Simulation summary

Measurements on Ni (fcc, Fm-3m) find a saturation moment per atom of 0.6 μB.
Q: What does DFT (LDA) give for hcp nickel (space group P63/mmc)?
A: The magnetic moment is 0.6 μ_B/atom.

Q: What does DFT (LDA) give for Pt5Ni4Cu (space group P4/mmm)?
A: The magnetic moment is 0.3 μ_B/atom.

Q: What does HISS give for CoRhTi4 (space group P4/mmm)?
A: The magnetic moment is 0.1 μ_B/atom.

Q: What does v2-sregTM give for Ni5Pd (space group P-62m)?
A: The magnetic moment is 0.6 μ_B/atom.

Task: estimate the DFT (r2SCAN) result for Ni5Pd2Co2 (space group C2/m).
Answer: magnetic moment 0.9 μ_B/atom

Task: estimate the HSE03 result for rutile vanadium dioxide(101) surface (7.2 Å slab).
Answer: magnetic moment 0.3 μ_B/atom

Task: estimate the DFT (PBEsol) result for a (0001) slab of CoRu4 (parent-cubic {111} orientation, thickness of about 11 Å, with replacement of the outermost ruthenium by copper) (remark: doubtful).
Answer: magnetic moment 0.3 μ_B/atom

Q: What does DFT (PBEsol) give for Ni5CoCr2 (space group I4/mmm) (remark: doubtful)?
A: The magnetic moment is 0.4 μ_B/atom.

Q: What does HISS give for the (11-20) surface of NaNiO6I (space group P312) (9.9 Å film)?
A: The magnetic moment is 0.1 μ_B/atom.

Task: estimate the DFT (r2SCAN) result for Al2Fe3Ge (space group P63/mmc).
Answer: magnetic moment 0.9 μ_B/atom

Q: What does hybrid DFT (HSE06) give for NiPtCo4Fe4(010) surface (space group Amm2) (5.4 Å slab)?
A: The magnetic moment is 2.2 μ_B/atom.

Task: estimate the DFT (PBEsol) result for CoSrAsO6(11-20) surface (space group P312) (4.9 Å slab).
Answer: magnetic moment 0.2 μ_B/atom